DFT results

Formula	Space group	Case	Functional	Remark	S (900 K, doping 1e+18 cm⁻³) [μV K⁻¹]	S (900 K, doping 1e+19 cm⁻³) [μV K⁻¹]	S (900 K, doping 1e+20 cm⁻³) [μV K⁻¹]	S (900 K, doping 1e+21 cm⁻³) [μV K⁻¹]
Mg2TeS	I-42d	electrons	r2SCAN with spin–orbit coupling	-	-608	-412	-228	-79
TiGe2O6	C2/c, No. 15	conduction electrons	HSE06 with spin–orbit coupling	-	-805	-606	-409	-217
BaV2O6	C222	electrons	r2SCAN with spin–orbit coupling	-	-780	-582	-383	-181
Sr2MgTeO6	C2/m, No. 12	valence-band holes	r2SCAN with spin–orbit coupling	-	837	638	440	244
TbRhSi3	I4mm, No. 107	conduction electrons	r2SCAN with spin–orbit coupling	The undoped crystal's own electrons and holes change the coefficient by 10 μV/K or more up to 10²¹ per cm³ at 300 K, up to 10²¹ at 600 K and up to 10²¹ at 900 K, and the second set's often at heavier doping and lower temperature too. Those values, of which some even have their sign reversed, hang on the overlap, and on giving electrons and holes the same relaxation time. In the DFT code and without spin-orbit coupling, HSE06 gives these bands no gap	5	5	5	4
CsPt2Se3	R-3m, No. 166	valence-band holes	r2SCAN with spin–orbit coupling	The undoped crystal's own electrons and holes change the coefficient by 10 μV/K or more up to 10¹⁹ per cm³ at 900 K, and the second set's often at heavier doping and lower temperature too. Those values, of which some even have their sign reversed, hang on the gap, and on giving electrons and holes the same relaxation time. r2SCAN usually makes a gap too narrow. HSE06 gives these bands a gap of 1.59 eV	-94	551	383	192
CuInTeS	R3m	holes	r2SCAN with spin–orbit coupling	The undoped crystal's own electrons and holes change the coefficient by 10 μV/K or more up to 10²¹ per cm³ at 300 K, up to 10²¹ at 600 K and up to 10²¹ at 900 K, and the second set's often at heavier doping and lower temperature too. Those values, of which some even have their sign reversed, hang on the overlap, and on giving electrons and holes the same relaxation time. r2SCAN can close a real gap. HSE06 gives these bands no gap	-36	-36	-32	21
Ca2AlTaO6	P2_1/c, No. 14	valence-band holes	HSE06 with spin–orbit coupling	-	898	700	501	304
Pu2C3-type Y2C3	-	valence-band holes	HSE06 with spin–orbit coupling	-	-11	-11	-7	29
LiAuF6	R-3, No. 148	conduction electrons	HSE06 with spin–orbit coupling	The electrons are so heavy that they may hop rather than move in bands, which the calculation assumes	-901	-703	-504	-304
Li2Sb	P-62c, No. 190	valence-band holes	HSE06 with spin–orbit coupling	-	10	10	9	0
Y2TiSnO7	Imma, No. 74	conduction electrons	HSE06 with spin–orbit coupling	-	-758	-560	-365	-188
InAlS3	Cmc2_1, No. 36	conduction electrons	r2SCAN with spin–orbit coupling	-	-649	-454	-276	-144
MgMoTeO6	P21212	electrons	r2SCAN with spin–orbit coupling	-	-785	-586	-388	-194
orthorhombic SiS2	-	conduction electrons	r2SCAN with spin–orbit coupling	-	-677	-478	-283	-111
Ba3MgSi2O8	P-3, No. 147	conduction electrons	HSE06 with spin–orbit coupling	-	-711	-513	-316	-124
Ba3PtAl10O20	C2/m, No. 12	conduction electrons	HSE06 with spin–orbit coupling	The electrons are so heavy that they may hop rather than move in bands, which the calculation assumes	-801	-602	-404	-209
KNO2	Cm, No. 8	valence-band holes	HSE06 with spin–orbit coupling	-	846	647	449	252
Tl2SiS3	P-1, No. 2	valence-band holes	r2SCAN with spin–orbit coupling	-	727	529	332	143
Zr2SeS3	C2/m	holes	HSE06 with spin–orbit coupling	-	667	480	288	117
Ag3Sc(AsO4)2	C2/m, No. 12	valence-band holes	r2SCAN with spin–orbit coupling	The undoped crystal's own electrons and holes change the coefficient by 10 μV/K or more up to 10¹⁸ per cm³ at 900 K, and the second set's often at heavier doping and lower temperature too. Those values hang on the gap, and on giving electrons and holes the same relaxation time. r2SCAN usually makes a gap too narrow. HSE06 gives these bands a gap of 2.61 eV; The holes are so heavy that they may hop rather than move in bands, which the calculation assumes	723	604	406	202
Ge3Si13	P1, No. 1	conduction electrons	r2SCAN with spin–orbit coupling	The undoped crystal's own electrons and holes change the coefficient by 10 μV/K or more up to 10¹⁹ per cm³ at 900 K, and the second set's often at heavier doping and lower temperature too. Those values hang on the gap, and on giving electrons and holes the same relaxation time. r2SCAN usually makes a gap too narrow. HSE06 gives these bands a gap of 1.07 eV	-206	-431	-258	-100
Bi2(SO4)3	C2/c	holes	r2SCAN with spin–orbit coupling	-	814	615	417	216
PtGeSe3	C2/m, No. 12	valence-band holes	r2SCAN with spin–orbit coupling	The undoped crystal's own electrons and holes change the coefficient by 10 μV/K or more up to 10¹⁸ per cm³ at 900 K, and the second set's often at heavier doping and lower temperature too. Those values hang on the gap, and on giving electrons and holes the same relaxation time. r2SCAN usually makes a gap too narrow. HSE06 gives these bands a gap of 1.34 eV	287	423	236	78